First-principles data

TlBiSeTe(112̄0) surface (R3m), 8.7 Å slab by DFT (LDA) (remark: doubtful: it includes the strain energy of another functional's geometry) -> surface formation energy 0.42 J m⁻²
B2 RuAl (Pm-3m), (110) surface, 10.6 Å film by DFT-PBE -> surface formation energy 2.26 J m⁻²
hcp elemental magnesium(101̄0) surface (P6₃/mmc), 11.0 Å slab by PET-MAD-S 1.6 (machine-learned potential) -> surface formation energy 0.69 J m⁻² [experiment: Mg (P63/mmc): mean surface energy 0.79 J/m²]
HfTiN2 (Pmmn), (001) surface, 10.5 Å film by DFT-PBE -> surface formation energy 2.30 J m⁻²